| Compound | System | Functional | Remark | Calculated band gap of the slab (before the kick) [eV] |
|---|---|---|---|---|
| Si(111), with one H on each top Si atom, then modified (added HCl: 2.6 per nm²) | recoil ejection of SiCl3 from the surface, kick along the outward normal to the group SiCl3 as a whole, which has 1 Si-Si bond to the surface and whose Si lies 0.82 Å below the highest atom, 1.15 nm² cell at 0 K | r2SCAN meta-GGA | on a coarse k-mesh that may miss the band edges | 1.59 |